Si(OEt)4 adsorbed on bare W(110), coverage 0.88 per nm², intact | r2SCAN+rVV10 (remark: partly dissociated, with a bond stretched by over 18%; at best metastable, as a reacted form is lower in r2SCAN+rVV10) | shortest bond from adsorbate Si to surface W: 2.57 Å | shortest bond from adsorbate O to surface W: 2.18 Å | largest change in Si-O bond length on adsorption: 0.365 Å | largest change in C-O bond length on adsorption: 0.024 Å | largest change in C-H bond length on adsorption: 0.022 Å